Calculated properties

MnNiAs2 in P-3m1 (-2.4% biaxial strain in the (0001) plane) was studied in optB88-vdW (remark: not the ground state), where its electronic density of states near the Fermi level (within about 0.2 eV) equals 0.550 states/eV per atom, its average v_F equals 4.774 10⁵ m/s, its spin polarisation near the Fermi level equals -24.57 % and its maximum local spin moment equals 2.375 Bohr magnetons.